Simulation summary

Formula	Space group	Functional	V/N [Å³/atom]
GaScIn2N4	Cm	GGA-PBEsol	11.5